First-principles data

Au2GaSn2 (Cmc21), (010) surface, 6.5 Å film
functional: DFT-HSE06
calculated band gap: 0.00 eV

BaAuGe (P2_13), Pt_Au defect, Pt doping level: 12.5%
functional: DFT-PBEsol
density of states within about 0.4 eV of the Fermi level: 0.480 states/eV per atom

Ag2Te2S (C2/m)
functional: DFT (LDA)
density of states within about 0.2 eV of the Fermi level: 0.425 states/eV per atom

ZnSe (Pmmn)
functional: r2SCAN+D3(BJ)
calculated smallest direct gap: 1.868 eV
measured: ZnSe (F-43m): band gap 2.7 eV (bulk)

Ir3Ni4 (I4/mmm), Pt_Ir defect (next to 8 Ir and 4 Ni), site fraction 1/15
functional: r2SCAN+rVV10
density of states within about 0.4 eV of the Fermi level: 1.409 states/eV per atom

Mg2Cd3S3Se2 (Cm), P substituting for S (next to 1 Cd and 3 Mg), 1 in 9
functional: DFT-HSE06
substitution energy: 3.20 eV

Zr5CuSb3 (P6_3/mcm)
functional: HISS
density of states within about 0.4 eV of the Fermi level: 0.437 states/eV per atom

Co2PdNi5 (11-20) surface (R3m), 3.8 Å thick
functional: DFT-r2SCAN
net magnetic moment: 1.10 μB/atom

MoWPt4 (C2/m)
functional: PET-OMAD-S (machine-learned potential)
volume: 14.9 Å³/atom

NiAs-type TiS
functional: DFT-PBEsol
density of states within about 0.4 eV of the Fermi level: 0.554 states/eV per atom

In2Al5P2As5 (R3m), Si substituting for As (site 1 of 5), 1 in 20
functional: DFT-r2SCAN
lattice constant a: 4.052 Å
lattice constant c: 69.98 Å
mean distance from the doped site to its 4 nearest neighbours: 2.439 Å
change in volume per atom: 0.011 %

In4Ga3N7 (I-4m2), As_N defect (site 1 of 4), As doping level: 14.3%
functional: DFT (LDA)
calculated gap between filled and empty levels: 0.000 eV